Calculated properties

Ca₅V₃O₁₃ in No. 176 by HSE06 => calculated direct band gap 3.50 eV, ρ 3.16 g cm⁻³, signed distance to the hull of all other phases (positive above) 4 meV/atom
Hf₂Al in No. 194, (101̄2) face by r2SCAN => work function 3.95 eV
Sr₂Mo₆O(OH)₂S₅ in No. 11 by PBEsol => atomic volume 18.0 A^3/atom
NaTaS₂ in No. 194, interstitial He atom (Heᵢ) by r2SCAN => binding energy of a single interstitial He atom -1.08 eV, volume occupied by a single inserted He atom 7.3 Å³
BaSrZnTeO₆ in No. 216, (111) face, against: water by HSE06, as a correction to r²SCAN+rVV10 (remark: from the mean of two faces 0.5 eV apart; about 1.4 eV more on a face of like energy; the crystal distorts in a learned potential) => ionization energy (HSE06) 5.97 eV, E_vac − E_C (HSE06) 2.99 eV
SrDy3Si4 in Pmn21 by r²SCAN+rVV10 => ΔE_f -0.81 eV atom⁻¹
GdLu₇Mo₁₁O₄₄(SO₄) in No. 1 by r2SCAN (remark: the magnetic order is undecided) => total magnetic moment per atom 0.10 μB/atom
InGa3O6 in Cm by r2SCAN => K_0 164 GPa